Calculated properties

Within r²SCAN+rVV10, a 2-atom Ti cluster on β-Si3N4(10-10) with 4.5 NH2 and 4.5 NH per nm² (lowest heaped or upright form) (remark: may include a change of the surface itself) is found to have a shortest Ti-Ti distance in the cluster of 2.57 Å, a closest contact with a surface N atom of 2.24 Å, an overall charge state of the cluster from Bader charge analysis of 0.20 e, a cluster-projected net spin moment, Hirshfeld scheme of 5.4 Bohr magnetons and a cluster adhesion energy referenced to the unrelaxed gas-phase cluster in its supported shape (positive means bound) of 2.32 eV.